First-principles data

r²SCAN gives the (010) surface of ZnPt2AuO6 (Cmmm) (ending in half a plane of ZnAu over 2 O) a tensile surface stress τ averaged over in-plane directions of 1.7 N/m.
r²SCAN predicts that the (100) surface of PtAs2 (Pa-3) (ending in As over Pt) has a tensile surface stress τ averaged over in-plane directions of -1.0 N/m.
r²SCAN+rVV10 predicts that a (1110)-oriented surface of tetragonal ZnCd₂Hg₂Te₅ (I-4m2) (ZnCd2Hg2Te5 termination above ZnCd2Hg2Te5) has a tensile surface stress τ averaged over in-plane directions of 0.3 N/m.
r²SCAN predicts that a (001)-oriented surface of tetragonal Ga₄Co₃Mn (P4/mmm) (a half-occupied layer of Mn termination above Ga) has a tensile surface stress τ averaged over in-plane directions of 1.6 N/m.